DFT results

- BeSO₄ (anhydrous beryllium sulfate) (I4̄, no. 82): MACE-MPA-0 (machine-learned potential) elastic stiffness constant C44 32.95 GPa, polycrystalline Poisson's ratio ν (Hill average) 0.111, longitudinal acoustic velocity (polycrystalline average) 5.575 km s⁻¹, transverse acoustic velocity v_T in polycrystalline form 3.689 km s⁻¹, Debye temperature from elastic wave velocities 519.5 K
- Ni₆Pd (R3̄, no. 148): MACE-MPA-0 (machine-learned potential) elastic stiffness constant C44 70.49 GPa
- AlYN₂ (P4/mmm, no. 123): SevenNet-0 (machine-learned potential) elastic stiffness constant C44 104.3 GPa
- ordered Zn₀.₅Hg₀.₅S (P4̄m2, no. 115): Stillinger-Weber (force field) elastic stiffness constant C44 19.69 GPa, polycrystalline Poisson's ratio ν (Hill average) 0.371, longitudinal acoustic velocity (polycrystalline average) 4.164 km s⁻¹, transverse acoustic velocity v_T in polycrystalline form 1.884 km s⁻¹, Debye temperature from elastic wave velocities 224.7 K
- W₄Ta₃ (R3, no. 146): PET-MAD-S 1.6 (machine-learned potential) elastic stiffness constant C44 80.94 GPa, polycrystalline Poisson's ratio ν (Hill average) 0.312, longitudinal acoustic velocity (polycrystalline average) 4.093 km s⁻¹, transverse acoustic velocity v_T in polycrystalline form 2.140 km s⁻¹, Debye temperature from elastic wave velocities 278.7 K
- MgSnN₂ (magnesium tin nitride) (P3m1, no. 156): DFT (PBEsol) elastic stiffness constant C44 48.20 GPa
- Al₃Mg₂La (P6/mmm, no. 191), fixed LaPd₂Al₃ cell: MACE-MPA-0 (machine-learned potential) elastic stiffness constant C44 71.39 GPa, polycrystalline Poisson's ratio ν (Hill average) 0.262, longitudinal acoustic velocity (polycrystalline average) 6.913 km s⁻¹, transverse acoustic velocity v_T in polycrystalline form 3.924 km s⁻¹, Debye temperature from elastic wave velocities 486.5 K
- FeCrB₄ (P6̄m2, no. 187): PET-OMat-S (machine-learned potential) elastic stiffness constant C44 247.9 GPa